Compound; System; Method; Remark; Result
a-InGaZnO4 model prepared by cooling at 270 K/ps; "Ga atom (bonded to 4 O; 3.21 Å from the defect) at interstitial H (charge +1; as a hydroxyl; nearest metals Zn at 2.6 Å, In at 2.6 Å, In at 2.7 Å, Zn at 2.9 Å and Ga at 3.2 Å)"; DFT-r2SCAN; "such values missed their lab check; a learned potential made the glass; includes a lasting rearrangement of the glass"; "⁷¹Ga C_Q 11.4 MHz; asymmetry parameter of the nuclear quadrupole interaction 0.26"
GaN; gallium-site manganese complexed with a beryllium interstitial (Mn_Ga–Be_i), charge +2, spin 2, about Cs symmetry, nucleus: Ga with 4 N at 1.94 to 1.98 Å, 3.15 Å from the atom with the most spin, mean of 2 alike; DFT-HSE06; the isotropic part lacks core polarization; "A_iso(⁶⁹Ga) 9.05 MHz; axial hyperfine coupling constant b of ⁶⁹Ga (with A∥ = a + 2b) 0.61 MHz"